With rev-vdW-DF2, we obtain for Co$_{7}$Ge$_{6}$Sc$_{4}$ (space group Im-3m, cubic) a calculated electronic band gap of 0.0 eV.

With r²SCAN, we obtain for Ba$_{2}$O$_{6}$PbZr (space group I4/m, tetragonal) an average electron effective mass of 0.38 m_0.

Calculations on ordered Sn$_{0.375}$Si$_{0.625}$ (space group P3m1, trigonal) (at the lattice parameters of Ge$_{3}$Si$_{5}$) with GGA-PBEsol yield an average DOS within approximately ±0.2 eV of the Fermi level of 0.117 states/eV per atom.

Calculations on ordered W$_{0.5}$Mo$_{0.5}$N (space group Imm2, orthorhombic) ((001) plane strained biaxially by +1.2%) with GGA-PBE yield a calculated electronic band gap of 0.0 eV.

Calculations on N$_{3}$W$_{2}$Zr (space group Immm, orthorhombic) with r²SCAN yield a volumetric mass density of 12.78 g/cm3, a ⟨d$_{NN}$⟩ of 2.164 angstrom, a lattice parameter along the a axis of 3.335 angstrom, a lattice parameter b of 4.399 angstrom, a length of lattice vector c of 8.874 angstrom and an avg. NN distance at the W site (6 neighbors) of 2.195 angstrom.

Calculations on NbO$_{4}$Ti (space group Cmmm, orthorhombic) ((001) plane strained biaxially by +1%) with GGA-PBEsol yield a volume of 11 Å³ per atom.

With BLYP, we obtain for nickel tungstate (NiWO$_{4}$) (space group P2/c, monoclinic) (spin polarization neglected) (remark: doubtful: it includes the strain energy of another functional's geometry) a relative energy E$_{rel}$ (FM-initialized state taken as zero) of 681.9 meV per Ni atom.

Calculations on La$_{5}$N$_{4}$Sb (space group C2/m, monoclinic) ((010) plane strained biaxially by -1%) with GGA-PBEsol yield a longest N bond length in the first coordination shell of 2.708 angstrom and a strain perpendicular to the (010) plane of 0.810 %.